Calculated properties

[PBEsol] argutite (germania), under uniaxial strain of +2% in the [001] direction: softest optical mode frequency at q = 0 (negative if unstable) = 154.5 1/cm
[PBE] CdMgSe2 (P3m1, #156): softest optical mode frequency at q = 0 (negative if unstable) = 44.90 1/cm, average high-frequency dielectric constant = 5.843, polarization-averaged long-wavelength refractive index = 2.417
[r2SCAN] PbCdLi2 (Fm-3m, #225): softest optical mode frequency at q = 0 (negative if unstable) = 67.59 1/cm
[MACE-MPA-0 (machine-learned potential)] ZnBa3P2Se (P4/mmm, #123): softest optical mode frequency at q = 0 (negative if unstable) = 39.77 1/cm
[PBE+D3(BJ)] PtZrSe4 (P2/c, #13), biaxially strained by +0.5% in the (100) plane: softest optical mode frequency at q = 0 (negative if unstable) = -50.75 1/cm
[GFN1-xTB (tight binding)] CuPt-ordered In2PAs (R3m, #160), under uniaxial strain of -1% in the [0001] direction: softest optical mode frequency at q = 0 (negative if unstable) = 26.96 1/cm
[PBE] Cu2Sc (I4/mmm, #139), +1.6% (001) biaxial strain, out-of-plane dimension fixed: softest optical mode frequency at q = 0 (negative if unstable) = 136.8 1/cm
[EAM (force field)] MgCu2 (Fd-3m), at 15 GPa: softest optical mode frequency at q = 0 (negative if unstable) = 105.3 1/cm
[PET-OMat-S (machine-learned potential)] Hg4Se3S (P-43m): softest optical mode frequency at q = 0 (negative if unstable) = 20.43 1/cm
[PBE] AlBaSiH (P3m1, #156), biaxially strained by -0.5% in the (0001) plane: softest optical mode frequency at q = 0 (negative if unstable) = 136.6 1/cm
[MACE-MPA-0 (machine-learned potential)] InSbSeTe2, 2D slab, cell parameters taken from BiSbSeTe2: softest optical mode frequency at q = 0 (negative if unstable) = -28.93 1/cm
[LDA] AlBAs2 (R3m, #160): softest optical mode frequency at q = 0 (negative if unstable) = 85.65 1/cm